First-principles data

Task: estimate the r2SCAN+rVV10 shifted to the HSE06 gap result for SrGdCuSe3 in Pnma.
Answer: refractive index n (λ → ∞) 2.59, high-frequency dielectric constant 6.72, refractive index at 589 nm 2.84, optical birefringence (λ → ∞) 0.079, birefringence at 589 nm 0.116 and photon energy hν at the 1 per micron onset of direct absorption 2.26 eV

Q: What does DFT (r2SCAN) give for the 193Ir Mössbauer resonance in barium zirconium iridium oxide (Ba2ZrIrO6) in No. 225?
A: The iridium isomer shift referenced to metallic iridium is -1.15 mm/s and the iridium quadrupole splitting Δ is 0.00 mm/s.

Task: estimate the DFT (r2SCAN) result for K5CuO2(CO3) in Aem2.
Answer: valence-band separation E$_{v1}$ − E$_{v2}$ 0.00 eV

Q: What does DFT (r2SCAN) give for Ag15In4Sb in P4/mmm?
A: The average partial charge on silver by Bader partitioning is -0.11 e, the average partial charge on indium by Bader partitioning is 0.44 e and the average partial charge on antimony by Bader partitioning is -0.05 e.